Calculated properties

amorphous Al2O3 with 7.2 OH per nm², reaction O-H* + Ru(tmm)(CO)3 → O-Ru(CO)3(tmm·H)* (Ru(tmm)(CO)3 = tricarbonyl(trimethylenemethane)ruthenium) at a full inhibitor layer of aniline (bound by aniline + OH* → C6H6N* + H2O; 4.5 per nm²), less one molecule per cell,, 1.11 nm² cell | ωB97M-V//r2SCAN+rVV10 (remark: not checked against measurements; a surface atom is drawn up, over an unknown barrier; from a constrained structure, not a true saddle; one patch of a glass that a learned potential made; the slab has a lower form) | transition-state energy (relative to the separated reactants): 3.26 eV | activation barrier (from the adsorbed state): 3.82 eV | shift of the transition-state energy by the inhibitor (inhibited less uninhibited surface, each at its best site): 2.61 eV
wurtzite GaN containing 33.3 at.% gadolinium relative to total cations, (0001) growth plane, 0% biaxial strain, one quasi-random Ga₃₂Gd₁₆N₄₈ simulation cell, free of domain walls | LDA (remark: not checked against measurements) | piezoelectric constant e33: 1.69 C/m² | piezoelectric constant e31: -0.70 C/m² | piezoelectric constant e15: -0.38 C/m² | piezoelectric constant e31,f of a clamped film: -1.61 C/m²
isolated neutral Pd–Hg atom pair, CM-frame energies, classical scattering off the repulsive wall of the lowest electronic state found | scalar-relativistic MP2 (remark: not checked against measurements) | momentum-transfer cross section (at 100 eV): 5.65 Å² | momentum-transfer cross section (at 300 eV): 3.69 Å²
NiAl (CsCl-type) Σ7(321)[1̄11] STGB with Cl substituted for Ni, segregant areal density 3.26 nm^-2 | r2SCAN + Landauer transport (remark: this method missed its lab check on pure metals' clean boundaries; the solute changed the boundary's structure; may not be converged) | specific resistance added to the clean boundary's: 0.492 fΩ m² | specific resistance: 1.23 fΩ m² | mean electron reflection probability: 56.3 % | Landauer conductance per area: 0.4574 ×10¹⁵ S/m²
SiHOC(CH₃)(CHC(CH₃)(O)) on Cu(111) | optB88-vdW//rev-vdW-DF2 (remark: the same calculation in rev-vdW-DF2 missed its lab check) | formation energy (against CH4(g), H2O(g), SiH4(g) and H2(g)): 4.19 eV
Si(111), with one H on each top Si atom, ordered monolayer of the alkyne C10H18 (Si-H* + R-C≡CH → Si-CH=CHR*, R = octyl), 5.21 molecules per nm², 2 per cell | rev-vdW-DF2 (remark: this kind of calculation missed its lab check; such changes were mostly too negative) | change in work function on coating (the step in the vacuum level, with no band bending): -1.14 eV
non-polar orthorhombic (Pbcn) HfO2 with Ca on 3.12% of the cation sites and compensating vacancies on 1.56% of the O sites, stress-free, one quasi-random Hf31CaO63 cell | r2SCAN+rVV10 | mean Bader charge of Ca: 1.59 e | mean Bader charge of Hf: 2.73 e | mean Bader charge of O: -1.37 e
polar orthorhombic (Pca21) HfO2 with Si on 6.25% of the cation sites, (111) film at +1% biaxial strain, one quasi-random Hf30Si2O64 cell, uniform polarization reversal with the polar and spacer layers swapping roles | r2SCAN+rVV10 (remark: not checked against measurements) | switching barrier: 29.6 meV per formula unit | energy of the reversed state relative to the start, with the dopants left in place: 0.0 meV per formula unit | spontaneous polarization (half the charge switched along c): 37.4 μC/cm² | spontaneous polarization (normal to the film): 21.6 μC/cm²
amorphous InZnO_x (In/Zn = 1/1), Zn atom (bonded to 4 O; 3.97 Å from the defect) at interstitial H (charge +1; as a hydroxyl; nearest metals Zn at 2.4 Å, Zn at 2.6 Å, In at 2.6 Å, In at 2.8 Å and In at 3.0 Å) | HSE06 on r2SCAN geometries (remark: such values missed their lab check; a learned potential made the glass) | quadrupole coupling C_Q of ⁶⁷Zn: 16.9 MHz
zinc(II) oxide (ZnO), oxygen monovacancy (V_O), charge state 0, defect concentration 1×10²⁰ cm⁻³, orientational average | HSE06 (partly with r2SCAN force constants) + T-matrix and Boltzmann transport (remark: the same calculation in r2SCAN missed its lab check; a lower structure may have been missed; this charge state may not be the stable one) | lattice thermal conductivity at 300 K (free paths limited by boundaries to 20 nm): 9.02 W/(m K) | lattice thermal conductivity at 300 K (free paths limited by boundaries to 100 nm): 15.8 W/(m K) | lattice thermal conductivity at 300 K (free paths limited by boundaries to 1000 nm): 25.7 W/(m K)
organosilicate glass (SiCOH) with two methyl groups to three Si (modelled as Si27C18O45H54), reaction Si-O + H2 → Si-H + H-O of one molecule with one Si-O bond, at one 1.64 Å bond picked as typical, with the attacked Si bonded to 3 O and 1 C, and the leaving O to 2 Si at an angle of 134° to the bond | PBE0-D3(BJ) on r2SCAN+rVV10 geometries (remark: not checked against measurements; the glass is a bond-switching model) | energy of the molecule beside the bond before it reacts (relative to the free gas and the empty glass): -0.11 eV
wurtzite GaN (P63mc), vacancy of Ga next to interstitial H, net spin 1 μB at charge -1 and 0 μB at charge -2 | HISS (remark: such values missed their lab check) | relaxation energy (charge -1, from the geometry of charge -2): 0.71 eV | Huang Rhys factor (charge -1, from the geometry of charge -2): 17 | effective phonon energy (charge -1, along the -1/-2 configuration coordinate): 38 meV | relaxation energy (charge -2, from the geometry of charge -1): 0.75 eV | Huang Rhys factor (charge -2, from the geometry of charge -1): 17 | effective phonon energy (charge -2, along the -1/-2 configuration coordinate): 41 meV